First-principles data

## the MnP-type NiSi(010) / 4 atomic planes of hcp Ti(0001) / MnP-type NiSi(010) junction, listed from the bottom up, matched at 1:4:1 surface cells, strained by up to 3.4%, each crystal's close-packed rows turned from the last one's by 13° then 13°
DFT-r2SCAN results
remark: an idealized interface; a layer is distorted or partly rebuilt
interlayer spacing (between the lower NiSi and the Ti): 1.85 Å
shortest Si-Ti distance (between the lower NiSi and the Ti): 2.45 Å
shortest Ni-Ti distance (between the lower NiSi and the Ti): 2.45 Å

## reaction Sc(Me-amd)Cp2* → ScCp2* + Me-amd* on Al/Sc-terminated Al3Sc(111), Me-amd: N,N'-dimethylacetamidinate
harmonic transition-state theory on RPBE//rev-vdW-DF2 results
remark: only an estimate, as no saddle converged
log10 of the backward rate constant in s⁻¹ (300 °C, per site at unit coverages): 8.9
log10 of the reaction probability per collision from the gas (300 °C): -18.3

## substitutional Ru on the Rh site at the Σ3 (111)[1-10] symmetric tilt grain boundary of CsCl-type RhAl, area per solute atom of 0.61 nm²
DFT-PBEsol results
remark: not checked against measurements
segregation energy from a substitutional site in bulk RhAl (negative if bound) (most stable site): 0.25 eV

## Si(100)-(2×1), with one H on each dimer atom, etch step (*Si)2(*SiH)SnF + HF(g) → (*Si)(*SiH)SnF2 + *SiH (HF breaking the Sn-Si back bond; Sn in place of the reacting Si atom), 1.18 nm² cell
r2SCAN+rVV10 results
zero-point correction to the activation barrier (from the adsorbed state): -0.16 eV
zero-point correction to the transition-state energy (relative to the separated reactants): -0.08 eV
zero-point correction to the adsorption energy before reaction: 0.08 eV
zero-point correction to the reaction energy (from the separated reactants to the product): 0.00 eV

## gallium phosphide (GaP), gallium self-interstitial, charge 0, spin 1/2, about Cs symmetry, nucleus: P with 5 Ga at 2.37 to 2.62 Å, 2.43 Å from the atom with the most spin, mean of 2 alike
DD-PBE0 on HSE06 geometries results
remark: this charge is never the stable one; the state is in doubt
net spin on the atom (in its Voronoi cell): 0.039 electrons

## tungsten silicide (WSi2) (I4/mmm, tetragonal), vacancy-mediated migration of ruthenium, on the W sublattice, in a pair with one W vacancy
optB86b-vdW on r2SCAN geometries results
remark: not checked against measurements; an upper bound; activation energies built on it missed their lab check
migration barrier (within the (001) plane): 6.47 eV
upper bound on the migration barrier (in all three dimensions): 8.04 eV
top of the highest hop in which the guest moves (above the lowest guest-vacancy pair): 4.80 eV

## dissociation of adsorbed CH3CH(CH3)O into adsorbed CH3C(CH3)O and H on the N/Ti-terminated TiN(100) surface
optB88-vdW//rev-vdW-DF2 results
remark: not checked against measurements
reaction energy (each species adsorbed separately): 1.21 eV

## amorphous mixed oxide of indium, gallium and zinc in the atomic proportions 10:1:1, 6 Ga atoms, pristine, quenched model 1
r2SCAN with semicore states results
remark: such values missed their lab check; a learned potential made the glass
mean size of the quadrupole coupling C_Q of ⁷¹Ga (over all): 18.3 MHz
mean size of the quadrupole coupling C_Q of ⁷¹Ga (over the 5 bonded to 4 O): 17.3 MHz

## F on O's site in amorphous InGaZnO4 (cooled at 270 K/ps), at an O site originally bonded to Ga at 1.89 Å, Zn at 2.04 Å, Zn at 2.04 Å, Zn at 2.10 Å
DFT-r2SCAN results
remark: a learned potential made the glass; not checked against measurements; one site in one model; may include the glass's own relaxation; in a larger cell the conduction band may take its electrons; includes a lasting rearrangement of the glass
transition level below conduction band (+1/-1): -0.89 eV

## electron-induced fragmentation of a free Cu(NH3) molecule into a singly charged copper cation, neutral NH3 and 2 outgoing electrons
r2SCAN-D4//ωB97X-D3(BJ) results
remark: not checked against measurements
thermochemical threshold energy at 0 K: 8.99 eV

## amorphous HfO2 with a surface OH density of 6.7 nm⁻², O atom (in ClOS; bonded to S, and to Hf of the surface) of reacted SOCl2 (split into ClO2S (with O from the slab, on Hf) and Cl (on Hf)), 0.84 nm⁻² coverage
PBEsol ΔSCF on r2SCAN+rVV10 geometries results
remark: not checked against measurements; one small patch, and a learned potential made the glass; other products may be lower
core-level O 1s binding-energy shift (relative to O bonded to S in gaseous SOCl2): -2.83 eV

## alpha-As2Te3, interstitial zinc atom
DD-RSH-CAM results
remark: a lower state may be missing; this method missed its lab check
highest stable charge: 2 e
lowest stable charge: 0.00 e